Computed values

Task: estimate the r2SCAN+rVV10 result for trigonal In4Se3S (P3m1) (remark: doubtful: it includes the strain energy of another functional's geometry).
Answer: E_f -0.67 eV/atom